r²SCAN+rVV10 gives the polar Pca2₁ phase of Hf0.5Zr0.5O2 with 6.25 cat.% Lu and compensating vacancies on 1.56% of O sites ((111) film with εxx = εyy = -2% in the film plane, one quasirandom Hf15Zr15Lu2O63 supercell, monodomain, index 1 for the long axis, index 3 for the polarization direction relative to fluorite) (remark: not checked against measurements) an elastic tensor component C44 of 89 GPa, an elastic tensor component C55 of 91 GPa and an elastic tensor component C66 of 127 GPa.
DFT-LDA gives polar orthorhombic (Pca21) ZrO2 with Ca on 3.12% of the cation sites and Ta on 6.25% of the cation sites (stress-free, one quasi-random Zr29Ta2CaO64 cell, single domain, axis 1 the long one and 3 along the polarization as counted from fluorite) (remark: not checked against measurements) an elastic tensor component C44 of 86 GPa, an elastic tensor component C55 of 92 GPa and an elastic tensor component C66 of 129 GPa.
r²SCAN+rVV10 predicts that polar orthorhombic (Pca21) HfO2 with Ca on 6.25% of the cation sites and Mo on 6.25% of the cation sites (stress-free, one quasi-random Hf28Ca2Mo2O64 cell, single domain, axis 1 the long one and 3 along the polarization as counted from fluorite) (remark: not checked against measurements) has an elastic tensor component C44 of 89 GPa, an elastic tensor component C55 of 86 GPa and an elastic tensor component C66 of 125 GPa.
r2SCAN meta-GGA gives the polar Pca2₁ phase of ZrO2 with 3.12 cat.% Be and compensating vacancies on 1.56% of O sites (cell and ions relaxed to zero stress, single Zr31BeO63 SQS cell, single-domain state, 1 along the long axis, 3 along P measured from the fluorite phase) (remark: not checked against measurements) an elastic tensor component C44 of 79 GPa, an elastic tensor component C55 of 66 GPa and an elastic tensor component C66 of 108 GPa.
r²SCAN+rVV10 gives the polar Pca2₁ phase of ZrO2 with 6.25 cat.% Cr and compensating vacancies on 1.56% of O sites (cell and ions relaxed to zero stress, single Zr30Cr2O63 SQS cell, single-domain state, 1 along the long axis, 3 along P measured from the fluorite phase) (remark: not checked against measurements) an elastic tensor component C44 of 83 GPa, an elastic tensor component C55 of 75 GPa and an elastic tensor component C66 of 117 GPa.
GGA-PBEsol gives polar orthorhombic (Pca21) ZrO2 with Sr on 3.12% of the cation sites and compensating vacancies on 1.56% of the O sites ((001) film at -1% biaxial strain, one quasi-random Zr31SrO63 cell, single domain, axis 1 the long one and 3 along the polarization as counted from fluorite) (remark: not checked against measurements) an elastic tensor component C44 of 80 GPa, an elastic tensor component C55 of 82 GPa and an elastic tensor component C66 of 116 GPa.
GGA-PBEsol predicts that Pca2_1 ZrO2:Si (6.25% of cation sites) with the dopants placed in successive adjacent cation planes perpendicular to the polar phase's c axis (zero stress, Zr30Si2O64 supercell, single domain, axis 1 ∥ long axis, axis 3 ∥ P (fluorite reference)) (remark: not checked against measurements) has an elastic tensor component C44 of 69 GPa, an elastic tensor component C55 of 49 GPa and an elastic tensor component C66 of 94 GPa.
DFT-LDA predicts that polar orthorhombic (Pca21) ZrO2 with Sc on 6.25% of the cation sites and compensating vacancies on 1.56% of the O sites ((111) film at 0% biaxial strain, one quasi-random Zr30Sc2O63 cell, single domain, axis 1 the long one and 3 along the polarization as counted from fluorite) (remark: not checked against measurements) has an elastic tensor component C44 of 79 GPa, an elastic tensor component C55 of 85 GPa and an elastic tensor component C66 of 118 GPa.
DFT-LDA gives the polar Pca2₁ phase of Hf0.5Zr0.5O2 with 12.5 cat.% La and compensating vacancies on 3.12% of O sites ((111) film with εxx = εyy = 0% in the film plane, one quasirandom Hf14Zr14La4O62 supercell, monodomain, index 1 for the long axis, index 3 for the polarization direction relative to fluorite) (remark: not checked against measurements; the polar phase is strongly distorted) an elastic tensor component C44 of 70 GPa, an elastic tensor component C55 of 61 GPa and an elastic tensor component C66 of 79 GPa.
GGA-PBEsol predicts that the polar Pca2₁ phase of Hf0.5Zr0.5O2 with 6.25 cat.% Al and compensating vacancies on 1.56% of O sites ((001) film with εxx = εyy = +1% in the film plane, one quasirandom Hf15Zr15Al2O63 supercell, monodomain, index 1 for the long axis, index 3 for the polarization direction relative to fluorite) (remark: not checked against measurements) has an elastic tensor component C44 of 66 GPa, an elastic tensor component C55 of 50 GPa and an elastic tensor component C66 of 86 GPa.
r²SCAN+rVV10 gives polar orthorhombic (Pca21) HfO2 with Mg on 3.12% of the cation sites and compensating vacancies on 1.56% of the O sites ((111) film at +1% biaxial strain, one quasi-random Hf31MgO63 cell, single domain, axis 1 the long one and 3 along the polarization as counted from fluorite) (remark: not checked against measurements) an elastic tensor component C44 of 88 GPa, an elastic tensor component C55 of 81 GPa and an elastic tensor component C66 of 122 GPa.
DFT-LDA predicts that polar orthorhombic HfO2 (space group Pca2₁) ((001) film, +3% biaxial strain, single domain, axis 1 = long axis, axis 3 ∥ P (fluorite reference)) (remark: not checked against measurements) has an elastic tensor component C44 of 90 GPa, an elastic tensor component C55 of 75 GPa and an elastic tensor component C66 of 111 GPa.
DFT-LDA gives polar orthorhombic (Pca21) HfO2 with Si on 6.25% of the cation sites and uncompensated vacancies on 3.12% of the O sites (stress-free, one quasi-random Hf30Si2O62 cell, single domain, axis 1 the long one and 3 along the polarization as counted from fluorite) (remark: not checked against measurements) an elastic tensor component C44 of 94 GPa, an elastic tensor component C55 of 82 GPa and an elastic tensor component C66 of 123 GPa.
r²SCAN+rVV10 predicts that the polar Pca2₁ phase of HfO2 with 3.12 cat.% Ba and compensating vacancies on 1.56% of O sites ((111) film with εxx = εyy = -3% in the film plane, one quasirandom Hf31BaO63 supercell, monodomain, index 1 for the long axis, index 3 for the polarization direction relative to fluorite) (remark: not checked against measurements) has an elastic tensor component C44 of 98 GPa, an elastic tensor component C55 of 105 GPa and an elastic tensor component C66 of 139 GPa.
GGA-PBEsol gives the polar Pca2₁ phase of HfO2 with 6.25 cat.% Ca and compensating vacancies on 3.12% of O sites ((111) film with εxx = εyy = +2% in the film plane, one quasirandom Hf30Ca2O62 supercell, monodomain, index 1 for the long axis, index 3 for the polarization direction relative to fluorite) (remark: not checked against measurements) an elastic tensor component C44 of 71 GPa, an elastic tensor component C55 of 54 GPa and an elastic tensor component C66 of 86 GPa.
r2SCAN meta-GGA predicts that the polar Pca2₁ phase of HfO2 with 6.25 cat.% Sc and compensating vacancies on 1.56% of O sites ((111) film with εxx = εyy = +2% in the film plane, one quasirandom Hf30Sc2O63 supercell, monodomain, index 1 for the long axis, index 3 for the polarization direction relative to fluorite) (remark: not checked against measurements) has an elastic tensor component C44 of 81 GPa, an elastic tensor component C55 of 58 GPa and an elastic tensor component C66 of 104 GPa.
r²SCAN+rVV10 predicts that polar orthorhombic (Pca21) HfO2 with Ga on 12.5% of the cation sites and Ta on 12.5% of the cation sites (cell and ions relaxed to zero stress, single Hf24Ga4Ta4O64 SQS cell, single-domain state, 1 along the long axis, 3 along P measured from the fluorite phase) (remark: not checked against measurements) has an elastic tensor component C44 of 82 GPa, an elastic tensor component C55 of 71 GPa and an elastic tensor component C66 of 110 GPa.
HSE06 hybrid DFT predicts that the polar Pca2₁ phase of HfO2 with 12.5 cat.% Y and compensating vacancies on 3.12% of O sites (cell and ions relaxed to zero stress, single Hf28Y4O62 SQS cell, single-domain state, 1 along the long axis, 3 along P measured from the fluorite phase) (remark: not checked against measurements) has an elastic tensor component C44 of 80 GPa, an elastic tensor component C55 of 59 GPa and an elastic tensor component C66 of 103 GPa.
r2SCAN meta-GGA predicts that polar orthorhombic (Pca21) HfO2 with Y on 6.25% of the cation sites and Nb on 6.25% of the cation sites (stress-free, one quasi-random Hf28Y2Nb2O64 cell, single domain, axis 1 the long one and 3 along the polarization as counted from fluorite) (remark: not checked against measurements) has an elastic tensor component C44 of 92 GPa, an elastic tensor component C55 of 88 GPa and an elastic tensor component C66 of 129 GPa.
r²SCAN+rVV10 gives polar orthorhombic (Pca21) Hf0.5Zr0.5O2 with Lu on 12.5% of the cation sites and Ta on 12.5% of the cation sites (cell and ions relaxed to zero stress, single Hf12Zr12Lu4Ta4O64 SQS cell, single-domain state, 1 along the long axis, 3 along P measured from the fluorite phase) (remark: not checked against measurements) an elastic tensor component C44 of 90 GPa, an elastic tensor component C55 of 90 GPa and an elastic tensor component C66 of 130 GPa.
DFT-LDA predicts that the polar Pca2₁ phase of ZrO2 with 6.25 cat.% La and compensating vacancies on 1.56% of O sites ((001) film with εxx = εyy = -3% in the film plane, one quasirandom Zr30La2O63 supercell, monodomain, index 1 for the long axis, index 3 for the polarization direction relative to fluorite) (remark: not checked against measurements) has an elastic tensor component C44 of 81 GPa, an elastic tensor component C55 of 89 GPa and an elastic tensor component C66 of 128 GPa.
GGA-PBEsol gives the polar Pca2₁ phase of HfO2 with 18.8 cat.% Ga and compensating vacancies on 4.69% of O sites (cell and ions relaxed to zero stress, single Hf26Ga6O61 SQS cell, single-domain state, 1 along the long axis, 3 along P measured from the fluorite phase) (remark: not checked against measurements) an elastic tensor component C44 of 73 GPa, an elastic tensor component C55 of 52 GPa and an elastic tensor component C66 of 90 GPa.
GGA-PBEsol predicts that polar orthorhombic (Pca21) HfO2 with Mg on 6.25% of the cation sites and Ta on 12.5% of the cation sites (stress-free, one quasi-random Hf26Ta4Mg2O64 cell, single domain, axis 1 the long one and 3 along the polarization as counted from fluorite) (remark: not checked against measurements) has an elastic tensor component C44 of 85 GPa, an elastic tensor component C55 of 83 GPa and an elastic tensor component C66 of 123 GPa.
r2SCAN meta-GGA gives Sn-doped polar orthorhombic Hf0.5Zr0.5O2 (Pca2₁) with Sn on 6.25% of cation sites ((001) film with εxx = εyy = -2% in the film plane, one quasirandom Hf15Zr15Sn2O64 supercell, monodomain, index 1 for the long axis, index 3 for the polarization direction relative to fluorite) (remark: not checked against measurements) an elastic tensor component C44 of 96 GPa, an elastic tensor component C55 of 97 GPa and an elastic tensor component C66 of 147 GPa.
HSE06 hybrid DFT predicts that the polar Pca2₁ phase of HfO2 with 18.8 cat.% Y and compensating vacancies on 4.69% of O sites (cell and ions relaxed to zero stress, single Hf26Y6O61 SQS cell, single-domain state, 1 along the long axis, 3 along P measured from the fluorite phase) (remark: not checked against measurements; the polar phase is strongly distorted) has an elastic tensor component C44 of 76 GPa, an elastic tensor component C55 of 59 GPa and an elastic tensor component C66 of 81 GPa.
GGA-PBEsol gives polar orthorhombic Hf0.5Zr0.5O2 (space group Pca2₁) ((011) film with εxx = εyy = +3% in the film plane, one quasirandom Hf16Zr16O64 supercell, monodomain, index 1 for the long axis, index 3 for the polarization direction relative to fluorite) (remark: not checked against measurements) an elastic tensor component C44 of 80 GPa, an elastic tensor component C55 of 54 GPa and an elastic tensor component C66 of 102 GPa.
GGA-PBEsol gives the polar Pca2₁ phase of ZrO2 with 12.5 cat.% Y and compensating vacancies on 3.12% of O sites ((111) film with εxx = εyy = +2% in the film plane, one quasirandom Zr28Y4O62 supercell, monodomain, index 1 for the long axis, index 3 for the polarization direction relative to fluorite) (remark: not checked against measurements; the polar phase is strongly distorted; a more distorted form of the stress-free polar phase is lower) an elastic tensor component C44 of 53 GPa, an elastic tensor component C55 of 38 GPa and an elastic tensor component C66 of 73 GPa.
GGA-PBEsol gives orthorhombic Pca2_1 HfO2 with Gd and Ge on 12.5% and 6.25% of the cation sites and compensating V_O on 3.12% of the O sites (cell and ions relaxed to zero stress, single Hf26Gd4Ge2O62 SQS cell, single-domain state, 1 along the long axis, 3 along P measured from the fluorite phase) (remark: not checked against measurements) an elastic tensor component C44 of 63 GPa, an elastic tensor component C55 of 55 GPa and an elastic tensor component C66 of 88 GPa.
r²SCAN+rVV10 predicts that Pca21-phase Hf0.5Zr0.5O2 with Nb on 12.5% and vacancies on 3.12% of the cation sites, the vacancies compensating the dopant charge (cell and ions relaxed to zero stress, single Zr14Hf13Nb4O64 SQS cell, single-domain state, 1 along the long axis, 3 along P measured from the fluorite phase) (remark: not checked against measurements) has an elastic tensor component C44 of 80 GPa, an elastic tensor component C55 of 84 GPa and an elastic tensor component C66 of 122 GPa.
r²SCAN+rVV10 gives polar orthorhombic (Pca21) ZrO2 with Gd on 12.5% of the cation sites and Ta on 12.5% of the cation sites (cell and ions relaxed to zero stress, single Zr24Gd4Ta4O64 SQS cell, single-domain state, 1 along the long axis, 3 along P measured from the fluorite phase) (remark: not checked against measurements) an elastic tensor component C44 of 82 GPa, an elastic tensor component C55 of 78 GPa and an elastic tensor component C66 of 117 GPa.
GGA-PBEsol predicts that polar orthorhombic ZrO2 (space group Pca2₁) ((001) film, -1% biaxial strain, single domain, axis 1 = long axis, axis 3 ∥ P (fluorite reference)) (remark: not checked against measurements) has an elastic tensor component C44 of 84 GPa, an elastic tensor component C55 of 91 GPa and an elastic tensor component C66 of 131 GPa.
DFT-LDA gives polar orthorhombic (Pca21) Hf0.5Zr0.5O2 with Lu on 3.12% of the cation sites and Ta on 3.12% of the cation sites (cell and ions relaxed to zero stress, single Hf15Zr15LuTaO64 SQS cell, single-domain state, 1 along the long axis, 3 along P measured from the fluorite phase) (remark: not checked against measurements) an elastic tensor component C44 of 91 GPa, an elastic tensor component C55 of 97 GPa and an elastic tensor component C66 of 137 GPa.